DFT results

Within PBEsol, with HSE06's band energies, Au₃CsS₂ [No. 164] (carriers: holes) is found to have a hole mobility from full matrix elements, along the best axis of 52 cm²/(V s), a hole mobility in the basal plane, where the crystal is tetragonal, trigonal or hexagonal of 52 cm²/(V s), a hole mobility along c, where the crystal is tetragonal, trigonal or hexagonal of 24 cm²/(V s), a weighted hole mobility, the mobility times the density-of-states mass to the power 3/2 of 22 cm²/(V s), a momentum relaxation time of holes of 14 fs and a size of the Seebeck coefficient with 10¹⁸ holes per cm³, by that model of 440 μV/K.

cesium auride [No. 221] (carriers: holes) was studied in PBEsol, with HSE06's band energies, where its hole mobility from full matrix elements, along the best axis equals 290 cm²/(V s), its weighted hole mobility, the mobility times the density-of-states mass to the power 3/2 equals 16 cm²/(V s), its momentum relaxation time of holes equals 26 fs, its size of the Seebeck coefficient with 10¹⁸ holes per cm³, by that model equals 260 μV/K, its acoustic phonons' share of the holes' resistance equals 0.0 % and its holes' density-of-states mass on HSE06's bands equals 0.14 mₑ.